Task: estimate the rev-vdW-DF2 result for a substitutional Sc impurity at a lattice site 2.2 Å beneath the (110) surface of Nb.
Answer: Sc height above the topmost atoms of the clean surface -2.22 Å, deviation of the scandium atom from the regular lattice position 0.02 Å, shortest Sc–Nb distance 2.88 Å, q_Bader(Sc) 1.14 e and maximal displacement magnitude among host atoms 0.13 Å